Computed values

crystal & symmetry & case & theory & remark & isotropic ¹¹⁵In hyperfine coupling a [MHz] & axial ¹¹⁵In hyperfine coupling b (A∥ = a + 2b) [MHz] \\
\hline
bixbyite In2O3 & Ia-3 & vacancy of O, charge +1, spin 1/2, about C1 symmetry, nucleus: In with 6 O at 2.13 to 2.22 Å, 6.74 Å from the atom with the most spin & PBEsol on HSE06 geometries & probably depends on the cell's size; the isotropic part lacks core polarization & 181 & 1.06 \\